DFT results

La3Pt2In3 (P-62m), (10-10) surface, 20.2 Å film by DFT-r2SCAN (remark: doubtful) => N(E) within ~0.2 eV of EF 0.649 states/eV per atom
CaIrLa2, slab cut parallel to the (11-20) plane, slab thickness of about 8 Å, indexed in the ordered cell, Ca atoms nearest the surface replaced with Ba by DFT-PBEsol => N(E) within ~0.2 eV of EF 1.356 states/eV per atom
CHf2In (R3m) by vdW-DF => N(E) within ~0.2 eV of EF 0.247 states/eV per atom, average Fermi velocity 6.161 10⁵ m/s
Al4CuRu, slab cut parallel to the (100) plane, thickness ≈ 12 Å, In substituted for the outermost Al by HISS (remark: doubtful) => N(E) within ~0.2 eV of EF 0.344 states/eV per atom
SbSiTi, slab cut parallel to the (100) plane, slab thickness of about 9 Å, surface indexed in the ordered cell by DFT-HSE06 => N(E) within ~0.2 eV of EF 0.522 states/eV per atom
InPtSr (P213), (0 0 1) surface plane, thickness t = 7.0 Å by DFT-PBEsol => N(E) within ~0.2 eV of EF 0.440 states/eV per atom
N2TaW (P3m1) by DFT-PBEsol => N(E) within ~0.2 eV of EF 0.613 states/eV per atom
Mo2Ti3, slab cut parallel to the (0001) plane, ≈9-Å-thick layer, film plane {111} in the underlying cubic frame, outermost Ti exchanged for Mn by DFT-HSE06 => N(E) within ~0.2 eV of EF 0.474 states/eV per atom
PdScY (Pnma), (0 0 1) surface plane, thickness t = 4.2 Å by MS1 => N(E) within ~0.2 eV of EF 0.701 states/eV per atom
FePdSi2Y (I-4m2) by HISS => N(E) within ~0.2 eV of EF 0.220 states/eV per atom
ScAuGa (P63/mmc), (11-20) surface, 4.4 Å film by r2SCAN+SOC => N(E) within ~0.2 eV of EF 0.774 states/eV per atom
IrMg4Rh3 (R-3m), (10-10) surface plane, thickness t = 5.0 Å by DFT-PBEsol => N(E) within ~0.2 eV of EF 1.061 states/eV per atom
IrO4Sc (P21/c), (0 0 1) surface plane, thickness t = 10.6 Å by r2SCAN+rVV10 => N(E) within ~0.2 eV of EF 0.567 states/eV per atom
RhBi4 (P4/nbm), (110) surface, 6.6 Å film by DFT (LDA) => N(E) within ~0.2 eV of EF 0.433 states/eV per atom
TaNb4 (I4/m), (001) surface, 9.8 Å film by DFT-HSE06 => N(E) within ~0.2 eV of EF 0.676 states/eV per atom
Sc2HfPd3Ge3 (Amm2), (110) surface, 7.3 Å film by DFT-HSE06 => N(E) within ~0.2 eV of EF 0.396 states/eV per atom
EuPd3 (Pm-3m), (1 1 1) surface plane, thickness t = 9.5 Å by HSEsol => N(E) within ~0.2 eV of EF 0.389 states/eV per atom, spin polarization around the Fermi energy 36.88 %, largest local magnetic moment (spin contribution) 6.933 μB
SiWZr, slab cut parallel to the (001) plane, slab thickness of about 8 Å, indexed in the ordered cell, Zr atoms nearest the surface replaced with Ti by DFT-PBEsol => N(E) within ~0.2 eV of EF 0.687 states/eV per atom
Co3Ga (I4/mmm), (1 0 0) surface plane, thickness t = 5.4 Å by DFT-HSE06 => N(E) within ~0.2 eV of EF 0.264 states/eV per atom, spin polarization around the Fermi energy -5.95 %, largest local magnetic moment (spin contribution) 2.003 μB
CuGaU (P63/mmc), (10-10) surface plane, thickness t = 4.0 Å by DFT-r2SCAN => N(E) within ~0.2 eV of EF 0.990 states/eV per atom, spin polarization around the Fermi energy 28.17 %, largest local magnetic moment (spin contribution) 2.974 μB
AlLa2Pd6 (R-3m), (0001) surface plane, thickness t = 11.6 Å by DFT-r2SCAN => N(E) within ~0.2 eV of EF 0.342 states/eV per atom
AlBaInPd2 (P4/nmm), (1 0 0) surface plane, thickness t = 6.8 Å by DFT-r2SCAN => N(E) within ~0.2 eV of EF 0.526 states/eV per atom
SmTl (Pm-3m), (110) surface, 5.5 Å film by DFT-r2SCAN (remark: doubtful: the cells may be in different spin or electronic states, so their differences needn't come from the stated change) => N(E) within ~0.2 eV of EF 1.774 states/eV per atom, spin polarization around the Fermi energy 73.38 %
InSSc2 (R3m), (11-20) surface plane, thickness t = 8.8 Å by vdW-DF3-opt2 => N(E) within ~0.2 eV of EF 0.793 states/eV per atom